DFT results

Formula	Symmetry	System	Functional	Remark	Specific surface energy [J m⁻²]	measured
AlCuPtTi(110) slab	No. 216	10.8 Å thin film	PET-OMat-S (machine-learned potential)	-	1.60	-
Sr2Ni3	Immm	(100) surface, 8.4 Å film	HSE06	doubtful: it includes the strain energy of another functional's geometry	0.81	-
SnFe₃(101̄0) slab	No. 194	9.3 Å thin film	MACE-MPA-0 (machine-learned potential)	-	1.10	-
KNaPdS2	Cmc21	(010) surface, 22.0 Å film	r²SCAN+D3(BJ)+SOC	doubtful: it includes the strain energy of another functional's geometry	0.73	-
Zn₃Ti₂Hf(101) slab	No. 123	12.0 Å thin film	HSE06	doubtful: it includes the strain energy of another functional's geometry	2.07	-
Hf4SnGe	P4/mcc	(101) surface, 6.3 Å film	PBEsol	-	1.91	-
4H-Ag	P63/mmc	(11-20) surface, 5.7 Å film	HSE03	doubtful: it includes the strain energy of another functional's geometry	0.93	Ag (Fm-3m): mean surface energy 1.14 J/m² (crystal-vapor)
Zr₂O(112̄0) slab	No. 164	8.2 Å thin film	r²SCAN+rVV10	-	2.14	-
Ga₂Ru₂Sc(100) slab	No. 127	14.1 Å thin film	mBEEF	doubtful: it includes the strain energy of another functional's geometry	2.08	-
ZnCo₂Hf₂(010) slab	No. 71	10.3 Å thin film	HSE12	doubtful: it includes the strain energy of another functional's geometry	2.09	-
orthorhombic AlAgO₂(100) slab	-	13.4 Å thin film	HSE06	-	1.13	-
rock-salt ZrN(001) slab	-	11.4 Å thin film	LDA	doubtful: it includes the strain energy of another functional's geometry	1.91	-